Simulation summary

an isolated system of one neutral zinc atom and one neutral iridium atom (lowest-energy state found, separate α and β spatial orbitals) was studied in scalar-relativistic r2SCAN, where its difference between the numbers of majority- and minority-spin electrons at 1.4 Å equals 1, its difference between the numbers of majority- and minority-spin electrons at 1.5 Å equals 1, its difference between the numbers of majority- and minority-spin electrons at 1.6 Å equals 1, its difference between the numbers of majority- and minority-spin electrons at 1.8 Å equals 1, its difference between the numbers of majority- and minority-spin electrons at 2 Å equals 3 and its difference between the numbers of majority- and minority-spin electrons at 2.2 Å equals 3. Within scalar-relativistic Hartree-Fock, an isolated system of one neutral lithium atom and one neutral bismuth atom (lowest-energy state found, separate α and β spatial orbitals) (remark: unlike r2SCAN's) is found to have a difference between the numbers of majority- and minority-spin electrons at 1.5 Å of 2. an isolated pair of neutral Ge and Nb atoms (lowest electronic state found, spin-unrestricted) was studied in scalar-relativistic r2SCAN (remark: spin-contaminated, so the true ground state's may differ), where its difference between the numbers of majority- and minority-spin electrons at 2.2 Å equals 3. an isolated system of one neutral gallium atom and one neutral tungsten atom (lowest-energy state found, separate α and β spatial orbitals) was studied in scalar-relativistic ωB97M-V (remark: unlike r2SCAN's), where its difference between the numbers of majority- and minority-spin electrons at 1.1 Å equals 1.